RPBE gives the Σ5 (110)/(7-10)[001] asymmetric tilt grain boundary in bcc Mo (remark: not checked against measurements) a separation work of 3.65 J/m².
transition-state theory on HSE06-D3(BJ)//r2SCAN+rVV10 predicts that the reaction Mo(cht)(CO)2* + H2 → Mo(cht)(CO)2(H2) (which leaves the surface) on amorphous Si3N4 with 4.3 NH2 and 4.3 NH per nm², carrying the product of Mo(cht)(CO)3 → Mo(cht)(CO)2* + CO (1.16 nm² cell, gas at 10 Pa) (remark: not checked against measurements; a lower path may exist; its edge-sharing tetrahedra may be unusually reactive; one patch of a glass that a learned potential made; the slab has a lower form) has an activation energy for reaction out of the adsorbed state from the Arrhenius equation at 250 °C of 1.05 eV, a log10 of the forward rate constant from the adsorbed state (s⁻¹) at 250 °C of 1.8, a log10 of the rate constant of the reverse reaction in s⁻¹ at 250 °C of 8.8 and a log10 of the reactive sticking probability at 250 °C of -11.2.
DFT-HSE06 predicts that Na substituting for B in zinc blende boron monoarsenide (remark: not converged with the cell's size) has a zero-phonon transition energy for hole capture by the q = -1 defect of 1.04 eV, a lattice relaxation energy for hole capture by the -1 charge state of 0.35 eV, a mean phonon energy of the q → q + 1 hole-capture transition with q = -1 of 39 meV, a classical hole capture barrier (q = -1) of 0.34 eV, a photoluminescence peak energy for radiative recombination of a valence-band hole with the defect in charge state -1 of 0.69 eV and a 300 K emission peak width (FWHM) for capture of a VBM hole by the -1 charge state of 0.34 eV.
HSE06 on r2SCAN geometries gives an O atom (bonded to 1 In and 3 Zn; 3.81 Å from the defect) at an O vacancy holding one H (charge -1; as H on metal; the missing O was bonded to 2 In and 2 Zn; nearest metals In at 2.2 Å, In at 2.2 Å, Zn at 2.5 Å, Zn at 2.9 Å and Zn at 3.0 Å) in amorphous In-Ga-Zn oxide (In:Ga:Zn = 2:1:2) (remark: such values missed their lab check; a learned potential made the glass; it may ionize in a larger cell; metals trap two of the electrons, and in HSE06 such forms are almost never as stable as charge +1; includes a lasting rearrangement of the glass) a ¹⁷O quadrupole coupling C_Q (eQV_zz/h) of 1.35 MHz.
ωB97M-V//ωB97X-D3(BJ) predicts that the gas-phase dissociative ionization e⁻ + HfBr(NMe2)2 → HfBr(NMe2)⁺ + NMe2 + 2 e⁻ (remark: not checked against measurements) has a thermodynamic threshold energy at 0 K of 10.44 eV.
r2SCAN+rVV10 predicts that wurtzite AlN with Zn on 16.7% of the cation sites and Zr on 16.7% of the cation sites ((0001) film at 0% biaxial strain, one quasi-random Al32Zn8Zr8N48 cell) (remark: this method missed its lab check) has a basal-plane high-frequency permittivity ε_∞,11, 3 ∥ c of 5.24 and an ε∞ (E ∥ c) of 5.43.
RPBE on r2SCAN+rVV10 geometries gives lone Ni atom on a substrate-free pristine 1T-TiS2 single layer (remark: the same calculation in r2SCAN+rVV10 missed its lab check) an E_bind at the most favourable binding site, free-atom reference, positive when bound of 4.00 eV and a transition-state energy for penetration relative to the free atom of -1.95 eV.
r2SCAN on r2SCAN+rVV10 geometries predicts that a surface O atom (bonded to 3 Ru, and to Hf of the adsorbate; 0.1 Å above the adsorbate-free surface's top heavy atom) beside intact adsorbed Hf(NMe2)4 on (2×2)-O/Ru(0001) (0.25 ML, hcp hollow) (at a coverage of 0.99/nm²) has a ground-state Bader charge of O of -1.04 e and an atoms-in-molecules (AIM) charge on O with the core vacancy present and its charge counted of -0.73 e.
r2SCAN+rVV10 with HSE06 band edges + a hydrogenic model with r2SCAN's band mass predicts that As substituting for S in rhombohedral moly disulfide (3a site, CN = 3 (Mo), d_avg = 2.40 Å) (remark: this method missed its lab check) has an ε(0/−1) − E_v of 0.08 eV and an E_c − ε(0/−1) of 1.34 eV.
HSE06+rVV10 on r2SCAN+rVV10 geometries predicts that lone V atom on a substrate-free pristine 1T-HfS2 single layer (remark: not checked against measurements; the saddle is unconfirmed; an electronic state is unsure; assumes that the spin changes freely) has a through-plane migration barrier across the sheet from the landing site of 3.01 eV.
r2SCAN+rVV10 gives the reaction Hf-O + H2O → Hf-OH + H-O of one molecule with one Hf-O bond in HfSiO4 glass (cleavage of one 2.01 Å bond chosen for a low-lying transition state, between an attacked Hf bonded to 6 O and a leaving O bonded to 1 Si and 1 Hf with a bond angle of 103°) (remark: this method missed its lab check on reaction energies; a learned potential made the glass; other bonds change too; the search is unsure in glasses with a metal; the attacked bond doesn't fully break) a reaction energy ΔE referenced to the isolated molecule and the bare glass, negative if favorable of -1.49 eV.
r2SCAN+rVV10 predicts that one He atom in a-SiOCN (11 at.% H, Si40O40N18C10H14 supercell) (at one cell's bottleneck, in a ring of 9 Si, 1 C, 3 N and 5 O atoms, centred 2.14 Å from the nearest atom of the undisturbed glass, closest contact He to H 2.19 Å, at the transition state) (remark: the glass is a bond-switching model) has a net atomic charge on He (Bader) of -0.02 e, a maximum host-atom displacement of 0.54 Å and an energy cost of deforming the glass of 0.09 eV.
DFT-HSE06 predicts that a H interstitial defect in polar orthorhombic hafnium(IV) oxide (#29) (charge 0, spin 1/2, about C1 symmetry, nucleus: O with 1 H at 1.05 Å and 3 Hf at 2.12 to 2.32 Å, 1.05 Å from the atom with the most spin) (remark: this charge is never the stable one; the electron may be partly the host's own) has a ¹⁷O isotropic hyperfine coupling constant of -114 MHz, an anisotropic ¹⁷O hyperfine coupling constant b (A∥ = a + 2b) of -17.2 MHz, an e²qQ/h for ¹⁷O of -5.30 MHz, a η_Q of 0.26, a net unpaired spin inside the atomic Voronoi polyhedron of 0.107 electrons and a s-projected spin magnetization within the atom's PAW sphere of 0.012 electrons.
PBEsol ΔSCF on r2SCAN+rVV10 geometries gives a surface Sn atom (bonded to 5 O, and to O of the adsorbate; 1.4 Å below the adsorbate-free surface's top heavy atom) beside the adsorbed product of the step MoO2Cl2 → MoO2Cl* + Cl* on pristine (110) facet of rutile-type SnO2 (at a coverage of 0.78/nm²) (remark: its lab check passed, but had no case like this; the product may have lower forms) a Sn 3d5/2 chemical shift referenced to the substrate's own Sn 3d5/2 line of 0.40 eV.
DFT-r2SCAN gives Mg substituting for Mo in α-moly disilicide (remark: not checked against measurements) a relaxation volume of 5.8 Å^3, a strain derivative of the formation energy under tensile biaxial strain in the (001) plane of -141 meV/% and a dE_f/dε (uniaxial stress ∥ [100], tensile ε > 0) of -54 meV/%.
HSE06 ΔSCF gives an O atom (bonded to 2 Si at 1.64 Å with an angle of 143°; 4.1 Å from the defect's centre; 0.1 Å into the Si from the interface) at a Si dangling bond (backed by three Si) (charge -1; 0.2 Å into the Si from the interface) in a stack of HfSiO4 on Si(001) (remark: atoms' shifts narrowly missed their lab check; one small model of the interface; includes this model's interface dipole) an O 1s core-electron binding energy shift (ΔCEBE), zeroed at the interior average of the amorphous HfSiO4 film without the defect of -0.79 eV.
optB88-vdW//rev-vdW-DF2 gives CoCl_ads → Co_ads + Cl_ads on CoSi2(111), Si-terminated (remark: this method puts whole depositions too far uphill) a surface reaction energy ΔE, each adsorbate in its own cell of 0.01 eV.
PBE0-D3(BJ) gives the gas-phase reaction TeH → Te + H (remark: spin-orbit coupling is treated only roughly) a BDE_298 of 270.8 kJ/mol and a reaction entropy ΔS_r (298 K, 1 bar) of 85 J/(mol K).
r2SCAN ΔSCF on r2SCAN+rVV10 geometries predicts that an S atom (bonded to 2 H, and to Si of the surface) of intact adsorbed H2S on dried amorphous SiO2, with strained, exposed Si and 1.4 free OH per nm² (coverage 0.69 per nm²) (remark: not checked against measurements; one small patch, and a learned potential made the glass; the surface is metastable, as it has a lower form) has a XPS chemical shift of S 2p3/2 vs. S bonded to 2 H in H2S(g) of 1.53 eV, a S 2p3/2 initial-state shift vs. S bound to 2 H in H2S(g) of 2.76 eV and a S 2p3/2 core-level shift minus its initial-state part, relative to S bonded to 2 H in gas-phase H2S of -1.23 eV.
HISS predicts that an interstitial H2O (molecular or as 2 OH) in a-In-Ga-Zn-O with In:Ga:Zn = 1:3:2 (at a site beside a void where it rests at charge 0 as two hydroxyls, with O bonded to Ga at 1.86 Å, Zn at 1.94 Å, and O bonded to Ga at 1.87 Å, Fermi level at the conduction band minimum, against water vapour) (remark: a learned potential made the glass; not checked against measurements, and a related check on crystals missed; without dispersion; one site in one model) has a formation energy of the defect in the 0 charge state of -0.64 eV.
PBE0-D3(BJ)//ωB97X-D3(BJ) gives the dissociative (e,2e) reaction of gas-phase SiHCl2Br leading to neutral SiHClBr and the Cl⁺ ion (remark: not checked against measurements) a thermodynamic threshold energy at 0 K of 17.53 eV.
PBE0-D3(BJ) on r2SCAN+rVV10 geometries gives the reaction Si-O + NH3 → Si-NH2 + H-O of one molecule with one Si-O bond in 7 at.% F-doped silica glass (SiOF) modeled as Si36F8O68 (for one representative 1.62 Å Si–O bond, attacked Si coordinated by 4 O, leaving O by 2 Si, Si–O–Si angle 142°) (remark: barely checked against measurements; the glass is a bond-switching model; probably about 0.2 eV too low, to judge by coupled cluster on molecules) a transition-state energy relative to the gas-phase molecule and pristine glass of 1.55 eV.
PBE0-D3(BJ)/SMD//B3LYP-D4 gives the cleavage of the Ga–O bond of [Ga(OH)3-OSi(OH)3]⁻ (a cluster model for gallium silicate) by OH⁻ in water (3 additional explicit water molecules, 1 M etchant, hydrolysis) (remark: this method missed its lab check; the change with temperature is unreliable; continuum solvation is poor at so high a charge; the metal has fewer neighbors than in many solids, so may react far more easily than its film; the metal may hold too few waters; ωB97M-V's barriers on metals are below measured ones; forms with a further bridge, which can be much lower, were left out) a log10 of the reaction rate per bond in 1/s from the Eyring equation at 80 °C with 1 M etchant of 5.7.
r2SCAN-D4/SMD//B3LYP-D4 with 12 explicit outer waters predicts that the aqueous equilibrium [VO2(OH)2]⁻ + C4H6O6 ⇌ [VO2(C4H4O6)(H2O)]⁻ + H2O (ligand, in any protonation state: L-tartrate) (remark: not checked against measurements, and ωB97M-V/SMD's mean absolute error on binding constants is 1.8 log units) has a log K value for the reaction at 25 °C of 3.7.